Calculated properties

- Si dangling bond (backed by three O) with B in place of the Si near the interface of SiO2 on Si(001), 3.1 Å deep in a-SiO2, measured from interface 1: HSE (remark: one site in one model; shallow levels aren't counted) stable charge across the gap of Si 0.00 e